Calculations on Fe2Pd4Au3 (C2/m) with r2SCAN meta-GGA yield an average Fe Bader charge of 0.79 e, an average Pd Bader charge of -0.18 e and an average Au Bader charge of -0.29 e.
Calculations on Ce2BiN (P4/nmm) with r²SCAN+rVV10 yield an average Ce Bader charge of 1.63 e, an average Bi Bader charge of -1.56 e and an average N Bader charge of -1.71 e.
With r2SCAN meta-GGA, we obtain for Ti3NiPt2 (Cmmm) an average Ti Bader charge of 1.33 e, an average Ni Bader charge of -0.73 e and an average Pt Bader charge of -1.63 e.
With r²SCAN+rVV10, we obtain for InGaAl2Br8 (P-3m1) an average In Bader charge of 0.79 e, an average Ga Bader charge of 0.75 e, an average Al Bader charge of 2.36 e and an average Br Bader charge of -0.78 e.
With r2SCAN meta-GGA, we obtain for AcAlOsO6 (P312) an average Al Bader charge of 2.59 e, an average Ac Bader charge of 2.43 e, an average Os Bader charge of 2.56 e and an average O Bader charge of -1.26 e.
Calculations on V2RuIr (Amm2) with r2SCAN meta-GGA yield an average V Bader charge of 1.14 e, an average Ru Bader charge of -0.81 e and an average Ir Bader charge of -1.47 e.
Calculations on FeInIrO6 (P-31c) with r²SCAN+U yield an average Fe Bader charge of 1.98 e, an average In Bader charge of 2.00 e, an average Ir Bader charge of 2.25 e and an average O Bader charge of -1.04 e.
With r2SCAN meta-GGA, we obtain for ErPd2Sn (Fm-3m) an average Er Bader charge of 1.64 e, an average Pd Bader charge of -0.85 e and an average Sn Bader charge of 0.06 e.
Calculations on TlPaCl5 (C2/c) with r²SCAN+rVV10 yield an average Tl Bader charge of 0.80 e, an average Pa Bader charge of 2.48 e and an average Cl Bader charge of -0.66 e.
Calculations on Sr2FeMoO6 (P21/c) with r²SCAN+U yield an average Sr Bader charge of 1.63 e, an average Fe Bader charge of 1.91 e, an average Mo Bader charge of 2.65 e and an average O Bader charge of -1.30 e.
With r2SCAN meta-GGA, we obtain for Pb2OsO5(OH) (Cm) an average Pb Bader charge of 1.49 e, an average Os Bader charge of 2.64 e, an average O Bader charge of -1.04 e and an average H Bader charge of 0.61 e.
Calculations on yttrium borate (YBO3) (P-1) with r2SCAN meta-GGA yield an average Y Bader charge of 2.31 e, an average B Bader charge of 2.41 e and an average O Bader charge of -1.57 e.
Calculations on Ca2PbGeCl8 (P2/m) with r²SCAN+rVV10 yield an average Ca Bader charge of 1.61 e, an average Pb Bader charge of 1.36 e, an average Ge Bader charge of 1.23 e and an average Cl Bader charge of -0.73 e.
Calculations on LiCeIn2Cl6 (C2/m) with r²SCAN+U yield an average Li Bader charge of 0.92 e, an average Ce Bader charge of 2.08 e, an average In Bader charge of 0.82 e and an average Cl Bader charge of -0.77 e.
With r2SCAN meta-GGA, we obtain for Zr6Co2Sn (Immm) an average Zr Bader charge of 0.93 e, an average Co Bader charge of -1.95 e and an average Sn Bader charge of -1.70 e.
With r²SCAN+rVV10, we obtain for TlPbTeI (R3m) an average Tl Bader charge of 0.53 e, an average Pb Bader charge of 0.82 e, an average Te Bader charge of -0.77 e and an average I Bader charge of -0.58 e.
Calculations on C6H4ClCu2N5 (Cc) with r²SCAN+rVV10 yield an average Cu Bader charge of 0.71 e, an average C Bader charge of 0.33 e, an average N Bader charge of -0.63 e, an average H Bader charge of 0.11 e and an average Cl Bader charge of -0.69 e.
With r²SCAN+rVV10, we obtain for K2Pm2ZrS6 (C2/m) an average K Bader charge of 0.82 e, an average Pm Bader charge of 1.94 e, an average Zr Bader charge of 2.24 e and an average S Bader charge of -1.29 e.
With r2SCAN meta-GGA, we obtain for K2Ru(NO)(NO2)2Cl3 (P2_1/m) an average K Bader charge of 0.89 e, an average Ru Bader charge of 1.45 e, an average N Bader charge of 0.39 e, an average Cl Bader charge of -0.61 e and an average O Bader charge of -0.52 e.
Calculations on FePuF6 (P-1) with r²SCAN+U yield an average Fe Bader charge of 2.14 e, an average Pu Bader charge of 2.41 e and an average F Bader charge of -0.76 e.
Calculations on Cs2C2 (P-62m) with r2SCAN meta-GGA yield an average Cs Bader charge of 0.80 e and an average C Bader charge of -0.80 e.
Calculations on LaMgPt2Ga2 (P-3m1) with r2SCAN meta-GGA yield an average La Bader charge of 1.67 e, an average Mg Bader charge of 1.62 e, an average Pt Bader charge of -1.77 e and an average Ga Bader charge of 0.13 e.
Calculations on Hf4Al11Si (Pmmm) with r2SCAN meta-GGA yield an average Hf Bader charge of 0.76 e, an average Al Bader charge of -0.13 e and an average Si Bader charge of -1.62 e.
With r²SCAN+rVV10, we obtain for GdCuSnTe3 (Cmcm) an average Gd Bader charge of 1.69 e, an average Cu Bader charge of 0.12 e, an average Sn Bader charge of 0.83 e and an average Te Bader charge of -0.88 e.